{"compound": "magnesium oxide (MgO)", "system": "complex formed by a magnesium vacancy defect and sodium incorporated on the magnesium sublattice, charge 0, spin 3/2, about Cs symmetry, nucleus: O with 6 Mg at 2.07 to 2.14 Å, 5.83 Å from the atom with the most spin", "method": "r2SCAN on HSE06 geometries", "quadrupolar coupling constant χ of oxygen-17 [MHz]": -0.82, "N↑ − N↓ in the atom's Voronoi cell [electrons]": 0.041}
{"compound": "Al(CH3)2 adsorbed on Al-terminated RuAl(100) precovered with 5.6 Cl per nm²", "system": "supercell area of 1.07 nm²", "method": "optB88-vdW//rev-vdW-DF2", "remark": "the same calculation in rev-vdW-DF2 missed its lab check on clean surfaces; the search may have missed a lower arrangement of the layer", "formation energy, ΔE_form, using solid Al, CH4 gas and H2 gas as references [eV]": -0.39, "change in adsorption energy relative to the clean surface (positive = weaker binding) [eV]": -1.08}
{"compound": "interstitial H near the interface of HfO2 on Ge(001)", "system": "0.1 Å into the Ge from interface 2, the lower (001) face of Ge against HfO2, bonded to 1 O at charge +1, bonded to 1 O at charge -1", "method": "HISS", "remark": "one site in one model; a metastable level in HSE06; includes a wider rearrangement of the stack; the H stays a proton, with its electrons on the stack's own atoms; the same calculation in HSE06 missed its lab check", "Fermi energy relative to the Ge VBM at which charge states 0 and -1 are equally stable [eV]": 0.62}
{"compound": "H2 on Ru(10-15) precovered with C10H14 (p-cymene) at 1.2 per nm²", "system": "1.69 nm² cell, cymene: p-cymene", "method": "optB88-vdW//rev-vdW-DF2", "remark": "the same calculation in rev-vdW-DF2 missed its lab check on clean surfaces; an adsorbed state may be short-lived; it may split as it lands", "adsorbate binding energy (negative = attractive) [eV]": -0.65}
{"compound": "polar o-ZrO2 co-doped on the cation sublattice with La (6.25%) and Nb (6.25%)", "system": "ε = +2% (biaxial), (001) film, Zr28La2Nb2O64 SQS supercell, uniform P reversal, spacer and polar layers trading places", "method": "r²SCAN", "remark": "not checked against measurements", "polarization switching barrier [meV per formula unit]": 2.5, "energy difference between the reversed and initial states at fixed dopant positions [meV per formula unit]": -2.5, "half the switched polarization along c [μC cm⁻²]": 37.5}
{"compound": "amorphous In-Zn oxide (In:Zn = 1:2)", "system": "O atom (neighbours Zn at 2.00 Å (which has 4 O), In at 2.12 Å (5 O), In at 2.17 Å (5 O), In at 2.42 Å (6 O); 2.68 Å from the defect) at an O vacancy (charge +2; the missing O was bonded to 2 In and 2 Zn; nearest metals Zn at 2.2 Å, Zn at 2.7 Å, In at 2.8 Å, In at 3.0 Å and Zn at 3.1 Å)", "method": "LAK ΔSCF on r2SCAN geometries", "remark": "not checked against measurements; a learned potential made the glass; without the cell's charged background, about 0.2 eV higher per unit of positive charge", "O 1s BE shift vs. mean O BE of the defect-free film [eV]": -0.06}
{"compound": "Sb-doped diamond (Fd-3m) with [Sb] = 2.8×10²¹ cm⁻³ (1.56 at.% on C sites)", "system": "neutral dopants arranged periodically, cell fixed to the undoped r2SCAN cell", "method": "r²SCAN", "remark": "the same calculation in HSE06 missed its lab check", "relative change in optical effective mass due to spin-orbit coupling for the undoped host with rigid bands at the same electron density [%]": 0.0}
{"compound": "amorphous In-Zn mixed oxide with a molar In-to-Zn ratio of 1:3", "system": "O atom (bonded to 2 In and 2 Zn; 2.89 Å from the defect) at an O vacancy with one H 2.4 Å away (charge -1; as H on metal; the missing O was bonded to 1 In and 3 Zn; the metals nearest to the vacant site are In at 1.7 Å, Zn at 1.8 Å, Zn at 2.0 Å, Zn at 2.3 Å and In at 3.3 Å)", "method": "HSE06 on r2SCAN geometries", "remark": "such values missed their lab check; a learned potential made the glass; it may ionize in a larger cell; metals trap two of the electrons, and in HSE06 such forms are almost never as stable as charge +1", "¹⁷O quadrupolar coupling constant C_Q [MHz]": -3.06}
{"compound": "baddeleyite (ZrO2)", "system": "complex formed by titanium incorporated on the zirconium sublattice and nitrogen incorporated on the oxygen sublattice, charge 0, spin 1/2, on the O site with 3 Zr at a mean 2.09 Å, about C1 symmetry, nucleus: Zr with 6 O at 2.03 to 2.28 Å and 1 N at 2.24 Å, 2.24 Å from the atom with the most spin", "method": "r2SCAN on HSE06 geometries", "remark": "hardly checked against measurements for such a metal; this charge is never the stable one; the isotropic part lacks core polarization; in a test radical the isotropic part was over 25% off the all-electron value", "⁹¹Zr anisotropic hyperfine coupling constant b (A∥ = a + 2b) [MHz]": -0.46}
{"compound": "iridium silicide (IrSi)", "space_group": "Pnma", "system": "MnP structure with b < a < c, under uniaxial tensile stress in the [001] direction", "method": "r²SCAN", "lateral strain normal to both the tensile axis and [100] at 15% elongation [%]": -8.9, "lateral strain normal to both the tensile axis and [100] at 17.5% elongation [%]": -9.9, "lateral strain normal to both the tensile axis and [100] at 18.8% elongation [%]": -10.4, "lateral strain normal to both the tensile axis and [100] at 20% elongation [%]": -11.0}
{"compound": "reaction Ti(CH3)Cl3* + H* → Ti(CH3)Cl2* + HCl* on Si/Ti-terminated C54-TiSi2(131) (axes a < b < c)", "method": "harmonic transition-state theory on optB88-vdW//rev-vdW-DF2", "remark": "the same calculation in rev-vdW-DF2 missed its lab check on barriers; the path's real top is probably higher; probably too high; only an estimate, as no saddle converged; a reactant or product has no intact minimum", "log10 of the forward rate constant in site⁻¹ s⁻¹ at 200 °C and unit coverages": -9.6, "log10 of the forward rate constant in site⁻¹ s⁻¹ at 300 °C and unit coverages": -5.3, "log10 of the forward rate constant in site⁻¹ s⁻¹ at 400 °C and unit coverages": -2.3}
{"compound": "HfZrO4", "space_group": "Pc", "system": "Al on Zr's site next to F on O's site, an ordered alloy, in its lowest form at each charge", "method": "r²SCAN", "remark": "the supercell may bias an open shell's anisotropy; not checked against measurements", "minimum eigenvalue of the elastic dipole tensor P(q = -1), electron chemical potential at the VBM (positive for a defect that expands the host) [eV]": -5.3, "P_2 (principal elastic dipole components ordered P_1 ≤ P_2 ≤ P_3, positive = expansive), q = -1, E_F = E_VBM [eV]": -0.2, "largest principal value of the elastic dipole tensor in charge state -1 with the Fermi level at the VBM (positive for lattice expansion) [eV]": 4.7}
{"compound": "gas-phase oxidative addition IrCp + CH4 → IrH(CH3)Cp", "method": "ωB97X-D3(BJ)", "Hirshfeld partial charge on the Ir atom of the first reactant [e]": 0.05, "C–H bond length (reacting bond, second reactant) [angstrom]": 1.10, "MBO of the reacting C–H bond in reactant 2": 1.00, "q_Hirshfeld(C) in reactant 2 [e]": -0.17}
{"compound": "amorphous Ga-Zn mixed oxide with a molar Ga-to-Zn ratio of 1:1", "system": "Ga atom (neighbours O at 1.93, 1.94, 1.99 and 2.11 Å; H at 1.55 Å; nearest metal Ga at 2.83 Å; 1.55 Å from the defect) at interstitial H (charge -1; as H on metal; nearest metals Ga at 1.5 Å, Zn at 2.1 Å, Ga at 2.7 Å, Zn at 2.9 Å and Ga at 3.1 Å)", "method": "LAK on r2SCAN geometries", "remark": "such values missed their lab check; a learned potential made the glass; usually not the lowest form at this charge", "⁷¹Ga QCC (C_Q) [MHz]": -35.9, "asymmetry η_Q of the quadrupole coupling tensor": 0.27}
{"compound": "ZB GaN containing 16.7% lithium and 16.7% tantalum (cation basis)", "system": "fully relaxed, single Ga32Li8Ta8N48 SQS", "method": "r²SCAN", "remark": "the same calculation in HSE06 missed its lab check", "computed band gap (counting any defect levels) [eV]": 1.29}
{"compound": "Si", "system": "cobalt interstitial, defect charge +1, spin magnetic moment 2 μ_B", "method": "PBEsol", "remark": "sensitive to a small gap between the defect's levels", "spring constant along the Co–Si axis for each of the 4 nearest Si atoms [eV/Å²]": 2.7, "Co–Si stretching force constant for the 5th to 10th nearest Si atoms [eV/Å²]": 0.5}